Simulation summary

Hg3SSeTe (space group Cc); HSE06; enthalpy of mixing ΔH_mix from the Cc end members Hg3SSe2 and Hg3STe2: 3.334 meV per atom
Hg6S2Se3Te (space group P1); HSE06; enthalpy of mixing ΔH_mix from the Cc end members Hg3SSe2 and Hg3STe2: 3.792 meV per atom